First-principles data

rhombohedral NbSeBr (R3m)
functional: a learned potential, harmonic, on a structure that the potential relaxed and DFT didn't
frequency of the softest zone-centre optic mode with a machine-learning interatomic potential (negative when imaginary): 153 1/cm
ω_max(Γ) (MLIP, no LO-TO splitting): 335 1/cm
phonon ω_min over cell-doubling q (ML potential, < 0 if imaginary): 23 1/cm
largest imaginary phonon frequency from a machine-learning potential (given as negative, 0 if none): 0 1/cm
upper limit of the phonon spectrum predicted by an ML potential: 337 1/cm
⟨ωph⟩ (ML potential): 189 1/cm

cubic Sr2AuAs (Fm-3m)
functional: DFT-HSE06
net magnetic moment μ: 0.0 Bohr magnetons per atom

rhombohedral LuCuCd2Se4 (R3m)
functional: DFT-HSE06
calculated VBM–CBM gap: 1.6 eV

LiCuO2 (P41212)
functional: r2SCAN+rVV10
static dielectric constant κ: 17

TlAlSe2 (I4/mcm)
functional: r2SCAN+rVV10
hole effective mass in the heaviest direction: 3.762 mₑ
separation ΔE between the top valence band and the next lower band at the hole band edge: 0.68 eV
max(⟨me*⟩, ⟨mh*⟩): 0.57 mₑ
electron–hole directional contrast: 22.2

tetragonal YAgS2 (I41md)
functional: DFT-r2SCAN
D_calc: 4.93 g/cm^3
decomposition energy ΔEd (compound minus competing phases): 21 meV atom⁻¹
cohesion energy: 4.77 eV per atom

orthorhombic Na2CaMgSb2 (Pmc21), temperature: 300
functional: Boltzmann equation in PET-MAD, on a structure that the potential relaxed and DFT didn't
orientationally averaged κph at T = 300 K from the BTE with MLIP force constants: 1.19 W/m-K
BTE-calculated κ_latt in the direction of easiest heat flow at 300 K (ML interatomic potential): 1.42 W/m-K
lattice thermal conductivity along the least conductive direction at 300 K (BTE, machine-learned potential): 0.81 W/m-K
highest-to-lowest directional ratio of lattice thermal conductivity κl at 300 K obtained by solving the BTE with a machine learning potential (MLP): 1.74
κL,avg (300 K, isotopically pure, BTE, MLIP): 1.20 W/m-K
avg. phonon linewidth/frequency (300 K, BTE, ML potential): 2.6 %

orthorhombic ordered Zr0.25Ti0.75H (Cmmm)
functional: DFT-r2SCAN
cell volume per atom: 11 Å³ per atom

Na2PtP (R3m)
functional: DFT-r2SCAN
r2SCAN square-wire resistivity ρ (w = 8 nm, T = 300 K): 28.4 micro-ohm cm

tetragonal LiZrSiAs (P4/nmm)
functional: phonons alone in PBEsol, at 300 K
300 K mean free path of conduction electrons: 17.0 nm

orthorhombic SnI2 (Pmma)
functional: DFT-HSE06
calculated VBM–CBM gap: 1.8 eV
measured: SnI2 (C2/m): band gap 2.4 eV

tetragonal PdPtCuBe (P4/nmm)
functional: phonons alone in r2SCAN, at 300 K
electron MFP at 300 K from r²SCAN: 25.9 nm

hexagonal LaScAl (P63/mmc)
functional: DFT-PBE
calculated VBM–CBM gap: 0.0 eV

orthorhombic LiCu3O2 (Pccm)
functional: DFT-HSE06
cell volume per atom: 11 Å³ per atom

chalcopyrite MgSiAs2 (I-42d)
functional: r2SCAN+rVV10
D_calc: 3.62 g/cm^3
decomposition energy ΔEd (compound minus competing phases): -21 meV atom⁻¹
cohesion energy: 3.60 eV per atom

rhombohedral Zr2Ta3Al (R-3c)
functional: DFT-r2SCAN
logarithmic average phonon frequency ω_log: 10.2 meV
defect-free London length λL with the r2SCAN functional: 97 nm
r2SCAN superconducting coherence length in the clean limit: 31 nm
relative spread of the superconducting gap Δk across the Fermi surface in r2SCAN: 61 %
r2SCAN product λ⟨ω²⟩ of EPC constant and mean square phonon frequency: 152 meV²

tetragonal NdW6Si2 (I4/mmm)
functional: DFT-r2SCAN
D_calc: 13.52 g/cm^3
decomposition energy ΔEd (compound minus competing phases): 231 meV atom⁻¹
Fermi-level density of states: 0.56 per eV per atom

tetragonal NaNiAs (P4/nmm)
functional: DFT-r2SCAN
cell volume per atom: 18 Å³ per atom

hexagonal CsYO2 (P63/mmc)
functional: DFT-r2SCAN
cell volume per atom: 18 Å³ per atom

TaNb2N5 (Cmcm)
functional: the Wannier-Mott model (on r2SCAN's masses and permittivity)
effective Bohr radius of the Mott-Wannier exciton: 24.0 Å
Eb (Wannier-Mott): 0.028 eV

Pt4Ge (Cmmm), wavelength: 800, thickness: 10
functional: DFT-PBEsol
colour coordinate b*: 3
CIE 1976 a,b chroma: 5
α_sol (flat surface): 34 %
visible light transmittance of a film 10 nm thick: 29 %
spectral bandwidth of optical hyperbolicity: 0.00 eV
ΔR between polarizations at 800 nm: 2 points

monoclinic Cd2OF2 (Cc)
functional: rev-vdW-DF2
D_calc: 6.18 g/cm^3
decomposition energy ΔEd (compound minus competing phases): 53 meV atom⁻¹

rhombohedral Rb2TiWO6 (R3m)
functional: DFT-r2SCAN
enthalpy of formation: -2.5 eV per atom

monoclinic HgNbO3 (C2/m)
functional: DFT-r2SCAN
high-frequency dielectric constant: 4.55

tetragonal YCoGa5 (P4/mmm)
functional: phonons alone in PBEsol, at 300 K
300 K mean free path of conduction electrons: 12.5 nm

AcCu2Ag3 (P6/mmm)
functional: DFT-r2SCAN
D_calc: 9.51 g/cm^3
decomposition energy ΔEd (compound minus competing phases): 72 meV atom⁻¹
cohesion energy: 3.43 eV per atom
Fermi-level density of states: 0.66 per eV per atom

Ra4AuHg2Tl (R-3m)
functional: DFT-PBEsol
cell volume per atom: 36 Å³ per atom

hexagonal NaSrP (P-62m)
functional: the Wannier-Mott model (on r2SCAN's masses and permittivity)
remark: by the Wannier-Mott model
calculated Eb of the optical-gap exciton: 0.05 eV

cubic Cs2SeBr6 (Fm-3m)
functional: r2SCAN+rVV10
D_calc: 4.49 g/cm^3
decomposition energy ΔEd (compound minus competing phases): -103 meV atom⁻¹
cohesion energy: 2.57 eV per atom

PdSb2 (Pa-3)
functional: DFT-r2SCAN
α_sol (flat surface): 38 %
−ε′/ε″ (633 nm): 0.00
optical reflectance for 633 nm light: 64 %
visible light transmittance of a film 10 nm thick: 13 %
ΔR between polarizations at 633 nm: 0 points
average interband ε2 from 800 to 2500 nm: 39.1

MoCd4S2 (P3m1)
functional: r2SCAN+rVV10
enthalpy of formation: -0.4 eV per atom

SiCl2 (Pnma)
functional: r2SCAN+rVV10
enthalpy of formation: -1.2 eV per atom